Simulation summary

crystal & case & method & remark & result \\
\hline
interstitial C atom in the vicinity of the a-Al$_2$O$_3$/a-InGaZn$_4$O$_7$ interface & 0.1 Å into the amorphous Al2O3 from interface 2, bonded to 2 O + 1 Zn at charge +3, bonded to 1 Ga + 1 O + 1 Zn at charge 0 & TASK & one site in one model; one charge is only metastable; includes a wider rearrangement of the stack; the defect moves or rebonds away from this site; the same calculation in HSE06 missed its lab check & thermodynamic transition level ε(+2/+1) relative to the valence band maximum of amorphous InGaZn$_4$O$_7$ 3.63 eV; thermodynamic transition level ε(+2/0) relative to the valence band maximum of amorphous InGaZn$_4$O$_7$ 2.86 eV \\
interstitial O atom in the vicinity of the a-HfO$_2$/a-InGaZn$_4$O$_7$ interface & depth of 0.1 Å in amorphous HfO$_2$ from interface 2, 1 O neighbor(s) in charge state +2, 2 Hf and 1 In neighbor(s) in charge state -2 & hybrid DFT (HSE06) & one site in one model; one charge is only metastable; the defect moves or rebonds away from this site; its depth differs with its charge; this method missed its lab check & thermodynamic transition level ε(0/-1) relative to the valence band maximum of amorphous InGaZn$_4$O$_7$ 2.59 eV; (0/-1) charge transition level below the CBM of amorphous InGaZn$_4$O$_7$ -0.11 eV; thermodynamic transition level ε(0/-1) relative to the valence band maximum of amorphous HfO$_2$ 2.60 eV; (0/-1) charge transition level below the CBM of amorphous HfO$_2$ 2.95 eV \\